Simulation summary

formula & system & functional & remark & result \\
\hline
low-density amorphous InGaZnO$_4$ (5.53 g/cm³) & In atom (neighbours O at 2.09, 2.10, 2.10, 2.12 and 2.15 Å; nearest metal Zn at 3.19 Å; 2.67 Å from the defect) at interstitial H (charge +1; as a hydroxyl; nearest metals Ga at 2.5 Å, In at 2.7 Å, In at 2.7 Å, In at 2.8 Å and Zn at 3.1 Å) & r2SCAN ΔSCF & not checked against measurements; a learned potential made the glass; without the cell's charged background, about 0.2 eV higher per unit of positive charge & In 3d core-level binding energy shift relative to the In average in the defect-free film 0.13 eV \\
non-crystalline Al$_2$O$_3$ layer over a non-crystalline InGa$_3$Zn$_2$O$_8$ underlayer & In atom (bonded to 6 O at 2.09 to 2.38 Å; 6.5 Å into the amorphous InGa3Zn2O8 from the interface) in a stack & PBEsol ΔSCF on HSE06 geometries & atoms' shifts narrowly missed their lab check; one small model of the interface & In 3d binding energy shift relative to the average inside the amorphous InGa$_3$Zn$_2$O$_8$ 0.31 eV; In 3d BE shift due to initial-state effects, relative to the average BE inside the a-InGa$_3$Zn$_2$O$_8$ layer 0.32 eV; final-state term of ΔE$_B$(In 3d) relative to the mean line inside the a-InGa$_3$Zn$_2$O$_8$ -0.01 eV \\
amorphous In$_2$O$_3$ (a-In$_2$O$_3$) & In atom (with a share of the trapped electrons; neighbours O at 2.13, 2.16 and 2.19 Å; nearest metal In at 3.18 Å; 2.95 Å from the defect) at interstitial H (charge -1; as a hydroxyl; nearest metals In at 2.9 Å, In at 2.9 Å, In at 2.9 Å, In at 3.0 Å and In at 3.0 Å) & LAK ΔSCF on r2SCAN geometries & not checked against measurements; a learned potential made the glass; it may ionize in a larger cell; metals trap two of the electrons, and in HSE06 such forms are almost never as stable as charge +1; includes a lasting rearrangement of the glass; without the cell's charged background, about 0.2 eV higher per unit of positive charge & In 3d core-level binding energy shift relative to the In average in the defect-free film -0.60 eV \\
amorphous In-Ga-Zn-O (In:Ga:Zn = 3:1:2) & In atom (neighbours O at 2.14, 2.16, 2.17, 2.26 and 2.29 Å; H at 1.88 Å; nearest metal Zn at 3.18 Å; 1.88 Å from the defect) at an O vacancy holding two H (charge 0; as two H on metals; the missing O was bonded to 2 In and 1 Ga; nearest metals Ga at 1.8 Å, In at 2.1 Å, In at 2.4 Å, Ga at 3.4 Å and Zn at 3.5 Å) & HSE06 ΔSCF on r2SCAN geometries & not checked against measurements; a learned potential made the glass & In 3d core-level binding energy shift relative to the In average in the defect-free film -0.20 eV \\